Calculated properties

Crystal & System & Theory & Remark & Stable charge state at the a-InGa$_{3}$Zn$_{2}$O$_{8}$ VBM [e] & Defect charge state with the Fermi level at the conduction band edge of amorphous InGa$_{3}$Zn$_{2}$O$_{8}$ [e] \\
\hline
N on O's site near the interface of amorphous Al2O3 on amorphous InGa3Zn2O8 & 0.2 Å into the amorphous InGa3Zn2O8 from interface 1, at a site bonded to 1 Al + 1 Ga + 1 Zn & TASK & one site in one model; shallow levels aren't counted; a nearby site is lower; a lower state of another sort isn't counted; includes a wider rearrangement of the stack & 4 & -1 \\